{"compound": "BaRuO4", "space_group": "Cc", "method": "a test of r²SCAN's magnetic order (no splitting calculated)", "mean AM spin splitting at the HSE06 level [eV]": 0.000}
{"compound": "Mn2GeS4", "space_group": "Pnma", "method": "a study of an altermagnet's splitting in HSE06 (with r²SCAN+rVV10's k-mesh correction)", "remark": "from a coarse k-mesh", "mean AM spin splitting at the HSE06 level [eV]": 0.023}